According to r²SCAN, cubic SrTiO3 (Pm-3m) with Zr on 3.7% of the Ti sites (6.2×10²⁰ cm⁻³) (periodic array of neutral dopants, at the undoped r2SCAN lattice, site symmetry m-3m) (remark: not checked against measurements; forms that distort the whole host were lower) has a mean bond distance between the zirconium atom and its first neighbours of 2.037 Å, a displacement of the Zr atom from its ideal lattice site of 0.00 Å and a mean nearest-neighbour distance at the substitution site in the pristine host of 1.953 Å.
At the RPBE//rev-vdW-DF2 level, Cl loss from SiH<sub>2</sub>Cl<sub>2</sub>* to give SiH<sub>2</sub>Cl* and Cl* on the Si-terminated (10-12) facet of NbSi<sub>2</sub> already carrying 16.3 F adatoms per nm² (1.53 nm² cell) (remark: the surface itself rearranges; the layer rearranges into a lower form than its reference; it may split as it lands; the layer has a lower arrangement that the search missed; the barrier may be far too high, as the path may not begin at the reactant's lowest pose; counts from the reactant's rearranged layer; the top may be too high, as its layer is in a higher form than the reactant's; may include a further rebuilding of the surface; the reactant is unbound in this method, so this means little) shows an activation barrier relative to the adsorbed reactant of 6.07 eV.
At the PBEsol (partly with r2SCAN force constants) + T-matrix and Boltzmann transport level, interstitial Co (Co<sub>i</sub>) in sapphire (Al<sub>2</sub>O<sub>3</sub>) (charge +1, 2 unpaired electrons, no free-carrier scattering, 1e20 defects/cm³, 300 K, relaxation-time approximation) (remark: the same calculation in r2SCAN missed its lab check on dopants that give free carriers; the defect's scattering is probably a little low; leaves out scattering by the defect's spin or reorientation) shows a phonon frequency f_50 at 50% of the accumulated κ<sub>ph</sub> of 3.9 THz and a phonon mean free path (MFP) at which cumulative κ reaches 50% of the total of 48 nm.
At the r²SCAN level, the Li-Si pair (Li<sub>i</sub>–Si<sub>As</sub>) in gallium arsenide (GaAs) (charge 0, C3v symmetry, local vibrational mode: the 2nd highest of 4, shared by the defect's Si and Li, 2-fold degenerate) shows an isotope shift Δω of the harmonic mode frequency for the ⁶Li defect relative to the ⁷Li defect of 24.2 1/cm and a ²⁸Si→³⁰Si isotope shift of the harmonic frequency for the defect's Si atom of -1.5 1/cm.
According to r²SCAN, an O atom (bonded to 3 In at 2.08 to 2.17 Å) in amorphous In-Ga-Zn-O (In:Ga:Zn = 3:1:1) (defect-free, quenched sample 5) (remark: such values missed their lab check; a learned potential made the glass) has a ¹⁷O quadrupole coupling constant (C_Q) of 4.99 MHz and an asymmetry η<sub>Q</sub> of the quadrupole coupling tensor of 0.47.
According to HSE06 + one-dimensional multiphonon theory, the vacancy-C pair (VN–CSi) in β-Si<sub>3</sub>N<sub>4</sub> (on the N site with 3 Si neighbours at a mean 1.74 Å, net spin 1 μB at charge 0 and 0 μB at charge -1, in a metastable form at charge 0) (remark: other routes probably dominate; such values missed their lab check badly, and real capture can be far faster) has a hole-capture cross section of the -1 charge state at 300 K, direct multiphonon process of 4.3e-21 cm², a hole-capture cross section of the -1 charge state at 150 K, direct multiphonon process of 4.6e-21 cm², a hole-capture cross section of the -1 charge state at 450 K, direct multiphonon process of 9.5e-21 cm², a nonradiative hole capture coefficient at 300 K, direct multiphonon emission, for a centre initially in charge state -1 of 5e-14 cm³/s and an apparent activation energy E<sub>σ</sub> for hole capture at charge -1, from the cross-section near 300 K of 0.03 eV.
At the rev-vdW-DF2 level, SiH4 adsorbed on Si-terminated PtSi(011) (axes b < a < c) precovered with 3.8 CH2CHCH2 per nm² (1.58 nm² cell) shows an internal Si-H bond length of the adsorbate of 1.49 Å.
At the RPBE level, TiSi<sub>2</sub> (Strukturbericht C54), (101) twin boundary, Co on Si site (one solute atom per 0.80 nm², with a the shortest axis and c the longest) (remark: not checked against measurements) shows a ΔE<sub>seg</sub> for the lowest-energy segregation site, bulk TiSi<sub>2</sub> substitutional reference (negative = attractive) of -0.93 eV.
According to r2SCAN+rVV10//rev-vdW-DF2, H elimination from the amidinate complex Rh(Me-amd)(CO)<sub>2</sub>* to Rh(CH<sub>3</sub>NC(CH<sub>3</sub>)NCH<sub>2</sub>)(CO)<sub>2</sub>* + H* on the C<sub>2</sub>H<sub>5</sub>-covered (5.1 per nm²) (111) face of rhodium (1.57 nm² cell, Me-amd: N,N'-dimethylacetamidinate) (remark: the same calculation in rev-vdW-DF2 missed its lab check on clean surfaces' barriers; any barrier to entering the layer is left out; the slab's lower magnetic state isn't used) has an energy of the activated complex relative to the reactant in the gas phase of -1.18 eV.
At the HSE level, an Al vacancy near the interface of pseudomorphic Al0.25Ga0.75N on GaN(0001) (1.6 Å into the Al0.25Ga0.75N from interface 1, the Ga face, (0001), of GaN against Al0.25Ga0.75N, at a site bonded to 4 N) (remark: one site in one model; the defect moves or rebonds away from this site) shows a M<sub>tot</sub> (spin) for charge state +4 of 1 μB, a R<sub>min</sub>(N-N) across the vacancy (charge +4) of 1.26 Å and a maximum on-site spin moment from Hirshfeld partitioning, on N, charge state +4 of 0.76 μB.
At the r2SCAN+rVV10//rev-vdW-DF2 level, NO bound to the Si-terminated (210) face of HfSi (unit cell with b < c < a) (remark: the same calculation in rev-vdW-DF2 missed its lab check) shows an energy of adsorption (negative = exothermic) of -3.39 eV and a formation energy relative to NH<sub>3</sub>(g), H<sub>2</sub>O(g) and H<sub>2</sub>(g) of 1.07 eV.
At the PBEsol at r2SCAN's lattice level, the Ga-C pair (GaZr–CO) in m-ZrO<sub>2</sub> (charge +2, at a 3-fold site of O, C1 symmetry, local vibrational mode: the highest of 2) (remark: its lab check passed, but had no case like this) shows a harmonic frequency ω of 1205 1/cm.
At the ωB97M-V//ωB97X-D3(BJ) level, gaseous NbHEt4 (name: tetraethylhydridoniobium) shows a Nb 4d character of the excess-electron orbital in the relaxed anion of 88 %, a H 1s character of the excess-electron orbital in the relaxed anion of 7 % and a r<sub>rms</sub> (added-electron orbital, anion at its optimized geometry) of 1.6 Å.
At the HSE level, a Nb-for-Si substitution (NbSi) in Si<sub>2</sub>CN<sub>4</sub> [Aea2] (remark: a further charge may be stable; this method missed its lab check) shows a highest stable defect charge state of 1 e.
At the RPBE ΔSCF on r2SCAN+rVV10 geometries level, a C atom (in C8H21N2Si; bonded to 3 H and C; one of 6 alike) of reacted SiH2(NHtBu)2 (split into C8H21N2Si (on O) and H (on Mo)) on p(2×1)-O/Mo(110) (0.5 ML, threefold hollow) (coverage 0.55 per nm²) (remark: its lab check passed, but had no case like this; other products may be lower) shows a C 1s binding energy (referenced to the Fermi level, calibrated to one measured line) of 284.71 eV.
According to HSE06-D3(BJ)//r2SCAN+rVV10, the reaction O-H* + SnCl4 → O-SnCl3* + HCl (first ligand exchange) on hydroxylated β-Ga<sub>2</sub>O<sub>3</sub>(010) with a terminal-OH coverage of 5.8 per nm² and a bridging-OH coverage of 5.8 per nm² (1.37 nm² cell) (remark: r2SCAN+rVV10 missed its lab check on barriers; the path ends above the lowest product, and the step's own rise may be far lower) has an overall reaction barrier, maximum energy rise from any state to a subsequent state, including product desorption of 1.42 eV.
At the r2SCAN ΔSCF level, a Zn atom (with a share of the trapped electrons; neighbours O at 1.97, 1.98 and 2.16 Å; nearest metal Zn at 2.48 Å; 1.66 Å from the defect) at an O vacancy holding one H (charge -1; as H on metal; the missing O was bonded to 4 Zn; nearest metals Zn at 1.6 Å, Zn at 1.7 Å, Zn at 1.7 Å, Zn at 2.2 Å and Zn at 3.5 Å) in amorphous Ga-Zn oxide (Ga:Zn = 1:5) (remark: not checked against measurements; a learned potential made the glass; metals trap two of the electrons, and in HSE06 such forms are almost never as stable as charge +1; without the cell's charged background, about 0.2 eV higher per unit of positive charge) shows a Zn 2p chemical shift in binding energy, referenced to the average of all Zn sites in the defect-free film of -0.05 eV.
According to PBEsol + harmonic transition-state theory on rescaled r2SCAN geometries and vibrations, B migration by the interstitial mechanism in Nb [Im-3m] (under 1 bar each of B2H6 and H2, as if the solution stayed dilute and no compound formed) (remark: the same calculation in r2SCAN missed its lab check on diffusivities; beyond the dilute limit, so only a formal value) has a log₁₀ of the permeability Φ (atoms m⁻¹ s⁻¹) at 100 °C of 15.6, a log₁₀ of the permeability Φ (atoms m⁻¹ s⁻¹) at 400 °C of 21.0 and a log₁₀ of the permeability Φ (atoms m⁻¹ s⁻¹) at 800 °C of 23.6.
At the r2SCAN ΔSCF on r2SCAN+rVV10 geometries level, a Cl atom (in Cl2HSi; bonded to Si; Cl-Si 2.07 Å) of reacted SiHCl3 (split into Cl2HSi (on O) and Cl (on Zn)) on wurtzite ZnO(10-10) bearing 11.9 F per nm² after fluorination (coverage 0.75 per nm²) (remark: its lab check passed, but had no case like this; the surface is metastable, as it has a lower form; other products may be lower) shows a Cl 2p3/2 binding energy (referenced to the vacuum level of the adsorbate-free surface, calibrated to one measured line) of 206.98 eV.
According to transition-state theory on r2SCAN+rVV10, one He atom in Sc<sub>2</sub>O<sub>3</sub> (amorphous) (at one cell's bottleneck, in a ring of 4 Sc and 4 O atoms, centred 1.5 Å from the nearest atom of the undisturbed glass, closest contact He to O 2.04 Å) (remark: not checked against measurements; a learned potential made the glass; uncertain by an order of magnitude or more; a real film may be far more permeable) has a common logarithm of that cell's permeation coefficient in mol/(m s Pa) for a dilute gas at 25 °C of -37.3, a common logarithm of that cell's permeation coefficient in mol/(m s Pa) for a dilute gas at 200 °C of -28.5 and a common logarithm of that cell's permeation coefficient in mol/(m s Pa) for a dilute gas at 400 °C of -24.1.
According to transition-state theory with Eckart tunneling on PBE0-D3(BJ)//ωB97X-D3(BJ), the gas-phase protolysis TaH3Cp2 + CH3C(O)OH → TaH3(CH3C(O)O)Cp + CpH (remark: the same calculation in ωB97M-V missed its lab check on rates; part of the path wasn't followed, so the barrier may be higher) has a decadic logarithm of the reaction rate constant in cm³ per molecule per second at 100 °C in the high-pressure limit of -34.1, a decadic logarithm of the reaction rate constant in cm³ per molecule per second at 200 °C in the high-pressure limit of -30.0, a decadic logarithm of the reaction rate constant in cm³ per molecule per second at 300 °C in the high-pressure limit of -27.3 and a decadic logarithm of the reaction rate constant in cm³ per molecule per second at 400 °C in the high-pressure limit of -25.3.
According to HSE, the H-Sc pair (H<sub>i</sub>–Sc<sub>Mg</sub>) in magnesium oxide (MgO) (charge +1, spin 1/2, about C3v symmetry, nucleus: Mg with 6 O at 2.08 to 2.11 Å, 3.38 Å from the atom with the most spin, mean of 3 alike) (remark: this charge is never the stable one; the isotropic part lacks core polarization) has a principal value of A(²⁵Mg) with the lowest magnitude of -0.38 MHz, an intermediate-magnitude principal value of the ²⁵Mg hyperfine tensor of -0.47 MHz and a ²⁵Mg HFC principal component A<sub>ii</sub> (largest in magnitude) of -1.02 MHz.
According to collision-limit rate theory on ωB97M-V//ωB97X-D3(BJ), the vapor-phase conversion of Ni(CH<sub>2</sub>CHCH<sub>2</sub>)<sub>2</sub> and Ga(CH<sub>3</sub>)<sub>3</sub> into Ni(CH<sub>2</sub>CHCH<sub>2</sub>)(CH<sub>3</sub>) and Ga(CH<sub>2</sub>CHCH<sub>2</sub>)(CH<sub>3</sub>)<sub>2</sub> by exchange of ligands (remark: not checked against measurements; no saddle was found, and the real rate may be far lower) has an upper limit to log₁₀ k at 100 °C (high-pressure limit, k in cm³ molecule⁻¹ s⁻¹) of -27.5, an upper limit to log₁₀ k at 200 °C (high-pressure limit, k in cm³ molecule⁻¹ s⁻¹) of -23.2, an upper limit to log₁₀ k at 300 °C (high-pressure limit, k in cm³ molecule⁻¹ s⁻¹) of -20.4 and an upper limit to log₁₀ k at 400 °C (high-pressure limit, k in cm³ molecule⁻¹ s⁻¹) of -18.4.
At the transition-state theory with Eckart tunneling on ωB97M-V//ωB97X-D3(BJ) level, the bimolecular gas-phase abstraction step NH<sub>2</sub> + Nb(CH<sub>3</sub>O)<sub>5</sub> → NH<sub>3</sub> + Nb(CH<sub>3</sub>O)<sub>4</sub>(HCHO) (remark: not checked against measurements; overstated, as the saddle lies below the reactants) shows a common logarithm of the limiting high-pressure reaction probability per collision at 100 °C of -3.0, a common logarithm of the limiting high-pressure reaction probability per collision at 200 °C of -3.4, a common logarithm of the limiting high-pressure reaction probability per collision at 300 °C of -3.6 and a common logarithm of the limiting high-pressure reaction probability per collision at 400 °C of -3.8.
According to HISS, a threefold-coordinated Ga atom with one dangling bond and three As neighbours, near the interface between HfO<sub>2</sub> and GaAs(110) (1.0 Å into the GaAs from interface 1, the upper (110) face of GaAs against HfO2, total charge +1, reaction: Ga-H + H on an anion → bare Ga + H2) (remark: one path at one site in one model; not checked against measurements) has a relative TS energy (reference: neutral dangling bond alone + H<sub>2</sub> gas + hole at E<sub>v</sub> of GaAs) of -0.72 eV and a relative energy of the final state (zero = isolated neutral dangling bond + H<sub>2</sub> gas + hole at E<sub>V</sub> of GaAs) of -1.14 eV.
According to B3LYP-D4/C-PCM with no outer waters, the aqueous species Fe(NH<sub>2</sub>OH)<sub>2</sub>(H<sub>2</sub>O)<sub>4</sub>²⁺ (octahedral, quintet, ligand bound by 1 O on N and 1 amine N, protonated at O on N and amine N; ligand, in any protonation state: hydroxylamine) has a harmonic frequency of the highest-energy normal mode of 3833 1/cm.
At the harmonic transition-state theory on rev-vdW-DF2 level, the reaction Ru(cymene)* → Ru(cyclo[C(CH(CH3)2)CHCHC(CH2)CHCH])* + H* on Ru(0001) (cymene: p-cymene) (remark: this method missed its lab check on barriers; an adsorbate's ring lies on the surface, and has nearly left its metal) shows a 300 °C reverse rate constant per site at unit coverages, log10(k/s⁻¹) of 1.2.
According to DFT-LDA, monoclinic (P21/c) HfO2 with Tb on 6.25% of the cation sites and compensating vacancies on 1.56% of the O sites (stress-free, one quasi-random Hf30Tb2O63 cell) has an average low-frequency dielectric constant at constant strain of 17.2, a lowest eigenvalue of the clamped static dielectric tensor of 14.4, a second-largest principal static permittivity at constant strain of 17.7 and a largest principal static dielectric constant at fixed strain of 19.4.
According to rev-vdW-DF2, the step Al(C<sub>2</sub>H<sub>5</sub>)<sub>2</sub>* → Al(C<sub>2</sub>H<sub>5</sub>)* + C<sub>2</sub>H<sub>5</sub>* on the θ phase of CuAl<sub>2</sub>, (101) facet, Al/Cu-terminated has an Al-C separation at the saddle point for the dissociating bond of 2.47 Å, an abs(ν<sub>imag</sub>) at the TS, rigid slab of 73 1/cm, a transition-state net Bader charge of the adsorbate of 0.04 e and a ZPE correction to E<sub>a</sub>,fwd of -0.02 eV.
According to r2SCAN+rVV10, the reaction O-Ni(acac)* + H2O → O-Ni(OH)* + Hacac (co-reactant's ligand exchange; following O-H* + Ni(acac)2 → O-Ni(acac)* + Hacac; the grafted Ni is bonded to one O and one OH of the surface) on α-cristobalite SiO<sub>2</sub>(101) with 4.9 single Si-OH groups per nm² (1.63 nm² cell) has a zero-point vibrational contribution to ΔE<sub>ads</sub> in the pre-reaction state of 0.11 eV and a ZPE correction to the reaction energy, separated reactants → separated products of 0.05 eV.
According to HSE, V_Si + 2 H near the HfO<sub>2</sub>/Si(001) interface (3.1 Å into the Si from interface 1, the upper (001) face of Si against HfO2) (remark: one site in one model) has a M<sub>tot</sub> (spin) for charge state +1 of 1 μB and a maximum on-site spin moment from Hirshfeld partitioning, on Si, charge state +1 of 0.30 μB.
According to HSE06 on r2SCAN+rVV10 geometries, Sc-doped polar orthorhombic Hf<sub>0.5</sub>Zr<sub>0.5</sub>O<sub>2</sub> (Pca2₁) with Sc on 12.5% of cation sites and charge-compensating vacancies on 3.12% of O sites ((001) film at +2% biaxial strain, one quasi-random Hf14Zr14Sc4O62 cell, uniform polarization reversal with oxygen crossing the cation planes, through Pbcm) has a calculated energy gap (at the transition state) of 4.72 eV.